Simulation summary

compound  symmetry  functional  remark  formation energy [eV per atom]
bismuth monosulfide  P-3m1  MS2  doubtful: it includes the strain energy of another functional's geometry  -0.29
MnLi2Cl4  I-4  PET-OMat-S (machine-learned potential)  -  -1.68